Simulation summary

gaseous SiHBrI2, name: bromodiiodosilane / binary-encounter-Bethe (BEB) theory on G0W0 levels//ωB97X-D3(BJ) (remark: not checked against measurements) / electron-impact ionization rate coefficient (Maxwellian electrons, kT = 2 eV) 7.8e-16 m³/s / electron-impact ionization rate coefficient (Maxwellian electrons, kT = 3 eV) 6e-15 m³/s / electron-impact ionization rate coefficient (Maxwellian electrons, kT = 5 eV) 3.6e-14 m³/s / electron-impact ionization rate coefficient (Maxwellian electrons, kT = 10 eV) 1.6e-13 m³/s
gaseous WO2H, name: hydridodioxotungsten / binary-encounter-Bethe (BEB) theory on G0W0 levels//ωB97X-D3(BJ) (remark: not checked against measurements) / electron-impact ionization rate coefficient (Maxwellian electrons, kT = 2 eV) 1.6e-16 m³/s / electron-impact ionization rate coefficient (Maxwellian electrons, kT = 3 eV) 1.4e-15 m³/s / electron-impact ionization rate coefficient (Maxwellian electrons, kT = 5 eV) 1e-14 m³/s / electron-impact ionization rate coefficient (Maxwellian electrons, kT = 10 eV) 5.5e-14 m³/s
gaseous C2H3, name: vinyl radical / binary-encounter-Bethe (BEB) theory on G0W0 levels//ωB97X-D3(BJ) (remark: not checked against measurements) / electron-impact ionization rate coefficient (Maxwellian electrons, kT = 2 eV) 1.4e-16 m³/s / electron-impact ionization rate coefficient (Maxwellian electrons, kT = 3 eV) 1.1e-15 m³/s / electron-impact ionization rate coefficient (Maxwellian electrons, kT = 5 eV) 7.1e-15 m³/s / electron-impact ionization rate coefficient (Maxwellian electrons, kT = 10 eV) 3.6e-14 m³/s
gaseous Cu(acac)(C2H4), name: (acetylacetonato)(ethylene)copper / binary-encounter-Bethe (BEB) theory on G0W0 levels//ωB97X-D3(BJ) (remark: not checked against measurements) / electron-impact ionization rate coefficient (Maxwellian electrons, kT = 2 eV) 7.4e-16 m³/s / electron-impact ionization rate coefficient (Maxwellian electrons, kT = 3 eV) 5.2e-15 m³/s / electron-impact ionization rate coefficient (Maxwellian electrons, kT = 5 eV) 3.1e-14 m³/s / electron-impact ionization rate coefficient (Maxwellian electrons, kT = 10 eV) 1.6e-13 m³/s